First-principles data

SevenNet-0 (machine-learned potential) gives cubic SrBi3(111) surface (space group Pm-3m, cubic) (d_slab = 5.8 Å) a γ_surf of 0.23 J m⁻².

DFT-HSE06 gives trigonal ordered GaTe0.75Se0.25 (space group P3m1, trigonal) (+2.25% biaxial strain in the (0001) plane) a computed largest gap near E_F of 0.446 eV and a computed ε(lowest unoccupied) − ε(highest occupied) of 0.446 eV.

DFT (LDA) gives monoclinic ordered Cs0.75Rb0.25BaI3 (space group Pm, monoclinic) (remark: doubtful: it includes the strain energy of another functional's geometry) a heat of formation of -2.03 eV/atom.

optB88-vdW gives monoclinic NiCu5(100) surface (space group C2/m, monoclinic) (d_slab = 8.2 Å) a γ_surf of 1.57 J m⁻².

DFT-PBEsol predicts that N replacing C in rhombohedral ordered Ta0.5Nb0.5C (space group R-3m, rhombohedral) (1 of 14 replaced) has a N(E) within ~0.4 eV of E_F of 0.331 states/eV per atom.

DFT-PBE predicts that monoclinic Na2Zn2S3(010) surface (space group P21/c, monoclinic) (d_slab = 3.5 Å) has a valence band maximum below the vacuum level of 4.74 eV.

PBE+D3(BJ) predicts that monoclinic Ga3Se2S (space group Cm, monoclinic) has a computed min. direct gap of 1.004 eV.

DFT-PBEsol predicts that a neutral Zn vacancy (site 1 of 4) in ZnS (space group R3m) (32-atom cell) has an avg. 1NN radial relaxation around the defect (+ outward, − inward) of -0.070 Å and a largest displacement magnitude among host-lattice atoms of 0.134 Å.